DFT results

| Compound | Case | Functional | Remark | Result |
|---|---|---|---|---|
| gaseous Cl2O⁺ | doublet, cation of: dichlorine monoxide | ωB97X-D3(BJ) | - | O partial atomic charge (Hirshfeld) 0.11 e; q_Hirshfeld per Cl atom 0.44 e; Hirshfeld spin density on O 0.42; Hirshfeld spin population per Cl atom 0.29 |
| gaseous OH⁺ | triplet, cation of: hydroxyl radical | ωB97X-D3(BJ) | - | O partial atomic charge (Hirshfeld) 0.62 e; H partial atomic charge (Hirshfeld) 0.38 e; Hirshfeld spin density on O 1.95; Hirshfeld spin density on H 0.05 |
| gaseous HOF⁻ | doublet, in loosely held pieces, anion of: hypofluorous acid | ωB97X-D3(BJ) | - | O partial atomic charge (Hirshfeld) -0.43 e; H partial atomic charge (Hirshfeld) 0.04 e; F partial atomic charge (Hirshfeld) -0.61 e; Hirshfeld spin density on O 0.97; Hirshfeld spin density on H 0.03; Hirshfeld spin density on F 0.00 |
| gaseous PhOMe⁻ | doublet, in loosely held pieces, anion of: anisole | ωB97X-D3(BJ) | the ion is at best metastable | O partial atomic charge (Hirshfeld) -0.41 e; Hirshfeld spin density on O 0.00 |